Simulation summary

formula	case	method	remark	result
180° domain boundary on (10-10) in wurtzite Al0.796La0.204N	inversion domain boundary of zigzag IDB* type, one randomly generated alloy arrangement with 216 sites	PBEsol on r2SCAN+rVV10 geometries	not checked against measurements	domain wall energy 136 mJ/m²; mean DW migration barrier, planar wall, per step 442 mJ/m²
180° domain wall on (010) in polar orthorhombic (Pca21) Hf0.5Zr0.5O2	with the tetragonal pattern reversed and the polar layers in register, which is locally Pbca, cations ordered in planes that alternate along c, at +1% biaxial strain across the polar axis	PBEsol	not checked against measurements	domain wall energy -4.9 mJ/m²; wall-migration barrier for the entire wall advancing one step, each O staying in its own cation tetrahedron 551.6 mJ/m²; ΔP across the domain wall with O confined to its cation tetrahedron 101.8 μC cm⁻²
180° domain boundary on (31-40) in wurtzite ZnO	an IDB* broken by a kink at every 3.5 cells, which steps forward by shifting these kinks along, with both directions across the polar axis strained by +4%	HSE06 on r2SCAN+rVV10 geometries	not checked against measurements	domain wall energy 124.7 mJ/m²; domain-wall migration barrier per unit area 35.4 mJ/m²
180° domain boundary on (21-30) in wurtzite Al0.796Sc0.204N	stepped IDB* (a kink each 2½ cells), propagating through movement of those kinks, one randomly drawn configuration (216 sites)	r2SCAN+rVV10	not checked against measurements	domain wall energy 230 mJ/m²
180° domain boundary on (31-40) in wurtzite GaN	an IDB* broken by a kink at every 3.5 cells, which steps forward by shifting these kinks along, with both directions across the polar axis strained by -4%	PBEsol	not checked against measurements	domain wall energy 444.6 mJ/m²; domain-wall migration barrier per unit area 210.4 mJ/m²; difference in polarization between the domains on either side of the wall 303.2 μC cm⁻²
180° domain boundary on (11-20) in wurtzite Al0.583Y0.417N	a-plane (armchair) inversion domain boundary, one random occupation of 240 lattice sites	r2SCAN+rVV10	not checked against measurements	domain wall energy 158 mJ/m²; mean DW migration barrier, planar wall, per step 170 mJ/m²
180° domain boundary on (10-10) in wurtzite Al0.667Mg0.167Hf0.167N	inversion domain boundary of zigzag IDB* type, one randomly generated alloy arrangement with 216 sites	LDA on r2SCAN+rVV10 geometries	not checked against measurements	domain wall energy 178 mJ/m²; mean DW migration barrier, planar wall, per step 298 mJ/m²
180° domain wall on (010) in polar orthorhombic (Pca21) HfO2	with the tetragonal pattern kept and the polar layers shifted by half a cell	PBEsol	not checked against measurements	domain wall energy 373.7 mJ/m²; wall-migration barrier for the entire wall advancing one step, each O staying in its own cation tetrahedron 78.8 mJ/m²; ΔP across the domain wall with O confined to its cation tetrahedron 108.7 μC cm⁻²
the 180° domain wall on (110) in polar orthorhombic (Pca21) ZrO2	with the tetragonal pattern kept and the polar layers in register	PBEsol	not checked against measurements	domain wall energy 270.2 mJ/m²; wall-migration barrier for the entire wall advancing one step, each O staying in its own cation tetrahedron 39.8 mJ/m²; ΔP across the domain wall with O confined to its cation tetrahedron 108.8 μC cm⁻²
180° domain boundary on (11-20) in wurtzite Zn0.917Cd0.083O	a-plane (armchair) inversion domain boundary, one random occupation of 240 lattice sites	LDA on r2SCAN+rVV10 geometries	not checked against measurements	domain wall energy 205 mJ/m²; mean DW migration barrier, planar wall, per step 143 mJ/m²
180° domain boundary on (11-20) in wurtzite Al0.917Ga0.083N	a-plane (armchair) inversion domain boundary, one random occupation of 240 lattice sites	HSE06 on r2SCAN+rVV10 geometries	not checked against measurements	domain wall energy 295 mJ/m²; mean DW migration barrier, planar wall, per step 312 mJ/m²
180° domain wall on (010) in polar orthorhombic (Pca21) Hf0.875Ce0.125O2	phase flip of the tetragonal pattern, polar layers coincident across the wall, Pbca-like local stacking, a single random decoration of 168 lattice sites	r2SCAN on r2SCAN+rVV10 geometries	not checked against measurements	domain wall energy -28 mJ/m²; mean barrier for the wall to move one step, held flat (with oxygen crossing the cation plane) 295 mJ/m²